Simulation summary

With PBEsol, we obtain for a substitutional vanadium impurity at the Ti site in ScTiNi in P-62m (substituted fraction x = 1/9) a substitution energy E_sub of 0.60 eV. Calculations on a neutral Sn-on-Ge antisite in a sheet of Ge2SnF8 (33-atom cell, from the pure elements) with vdW-DF2 (remark: doubtful: it includes the strain energy of another functional's geometry) yield a defect formation energy of -0.61 eV. Calculations on Ga(Al) (13-fold site) in Mn3Al9Si in P63/mmc (substituted fraction x = 1/18) with r²SCAN+rVV10 yield a substitution energy E_sub of 0.30 eV. With HSE06, we obtain for the (010) facet of CaMg3Zn in P21/m (8.5-Å-thick slab) an electron work function of 3.36 eV. With r²SCAN-L, we obtain for Zn(Co) (6-fold site) in Co2Al5 in P63/mmc (substituted fraction x = 1/8) (remark: doubtful: it includes the strain energy of another functional's geometry) a substitution energy E_sub of 2.62 eV. With r2SCAN, we obtain for Pd(Rh) in BaRhPt2Ga4 in R-3m (substituted fraction x = 1/4) a lattice parameter along the a axis of 4.278 Å, a unit-cell edge length c of 29.24 Å, a mean distance between the dopant and its 8 nearest neighbours of 2.662 Å and a change in cell volume per atom of 0.672 %. With vdW-DF, we obtain for a (001)-oriented slab of sodium monophosphide (~10 Å thick, outermost Na replaced by Cs) a VBM depth below vacuum of 0.90 eV. Calculations on neutral v(In) (site 4 of 4) in In4GaAs5 in Cm (periodic cell with 30 atoms) with r2SCAN yield a mean outward relaxation of the nearest neighbours around the defect of -0.253 Å and a displacement d_max of the most displaced host atom of 0.322 Å. With r2SCAN, we obtain for ScZr2Zn3 in P4/mmm an average DOS within approximately ±0.2 eV of the Fermi level of 0.692 states/eV per atom. Calculations on Ni(Pd) (site 2 of 3) in RhPd3Te6 in R3 (substituted fraction x = 1/12) with PBEsol (remark: doubtful) yield an average DOS within approximately ±0.4 eV of the Fermi level of 0.488 states/eV per atom. Calculations on W2SSe2Te in P3m1 with GW (G0W0 from r²SCAN) yield a calculated largest eigenvalue gap in the neighborhood of the Fermi level of 0.981 eV and a calculated HOMO-LUMO gap of 0.981 eV. With r2SCAN, we obtain for O(F) (site 1 of 3) in ZnInF5 in C2/c (substituted fraction x = 1/20) (remark: doubtful) a calculated largest eigenvalue gap in the neighborhood of the Fermi level of 2.152 eV. Calculations on cadmium metastannate in P21/m with MACE-MPA-0 (machine-learned potential) (remark: without LO-TO splitting) yield a highest phonon wavenumber at q = 0 (without LO–TO splitting) of 623 cm⁻¹. Calculations on the (100) facet of Ge3Si2C in I-4m2 (5.5 Å layer with hydrogen surface passivation) with r2SCAN yield an EA of 3.59 eV. Calculations on the (110) facet of L21 TiCo2Al (4.1-Å-thick slab) with WC (remark: doubtful: it includes the strain energy of another functional's geometry) yield an E_surf of 2.33 J m⁻². As measured, GdAlO3 (Pnma) has an ordered moment of 6.1 μB (for Gd, below 0.83 of the Néel temperature, neutron diffraction). With PBEsol+SOC, we obtain for gadolinium orthoaluminate perovskite in Pnma a largest atomic spin magnetic moment of 6.743 Bohr magnetons and a maximum on-site orbital magnetic moment (absolute value) of 0.016 Bohr magnetons. Calculations on a neutral Se-on-Mo antisite in TiMoSe4 in Cm (36-atom cell, from the pure elements) with rVV10 yield a defect formation energy of 2.53 eV. With r2SCAN, we obtain for AlGaN2 in P3m1 a calculated Eg^dir of 3.243 eV. With r2SCAN, we obtain for AuSbTe in C2/m an average DOS within approximately ±0.4 eV of the Fermi level of 0.265 states/eV per atom. Calculations on neutral v(Pd) (next to 2 As) in PtPd8As2 in P-1 (33-atom supercell, elemental reference states) with r2SCAN yield a defect formation energy of 0.94 eV. Calculations on Si(Ti) in rhombohedral barium metatitanate in R3m (dopant: Si, 7.14%) with HSE06 yield a lattice parameter along the a axis of 5.699 Å, a unit-cell edge length c of 7.003 Å, a mean distance between the dopant and its 6 nearest neighbours of 2.033 Å and a change in cell volume per atom of 1.032 %. Calculations on a neutral Se-on-Pb antisite in HPbSeBr in C2/m (24-atom cell, from the pure elements) with mBEEF (remark: doubtful: it includes the strain energy of another functional's geometry) yield a defect formation energy of 1.60 eV. Calculations on the (001) surface of ZrSi2O6 in C2/c (5.1 Å film) with HSE06 yield an EA of 2.97 eV. Calculations on neutral v(Sc) (6-fold site) in MgSc4C2S in P-6m2 (32-atom supercell, elemental reference states) with PET-OMat-S (machine-learned potential) yield a defect formation energy of 4.89 eV.